{"compound": "polar Pca2_1 Hf0.5Zr0.5O2(001) slab between two RuAl(110) electrodes held at the same potential", "system": "8 cation planes thick, ordered alloy, CsCl-type RuAl strained to fit the film, abrupt single-domain model, polarization counted from cubic fluorite, with 1/2 O removed and 1/2 F added for each outermost cation at its top interface, polarized toward the top interface", "method": "PBEsol with a finer k-mesh on r²SCAN+rVV10 geometries", "remark": "the same calculation in HSE06 missed its lab check", "n-type Schottky barrier with polarisation pointing away from the interface [eV]": 1.44, "Schottky barrier for electrons ΦBn (P toward the contact) [eV]": 1.97, "hole barrier height for polarization directed away from the interface [eV]": 2.61, "p-type Schottky barrier with polarisation pointing towards the interface [eV]": 2.08}
{"compound": "short-circuited TiC(111)/Pca2_1-Hf0.5Zr0.5O2(001)/TiC(111) heterostructure with each electrode terminated by its Ti plane", "system": "8 cation layers, ordered alloy, rock-salt TiC strained to match the film, abrupt interfaces, single domain, polarization referenced to cubic fluorite", "method": "HSE06 band edges on the r²SCAN+rVV10 line-up", "remark": "this method missed its lab check; the film became distorted at an interface", "Schottky barrier for electrons ΦBn (P toward the contact) [eV]": 0.77}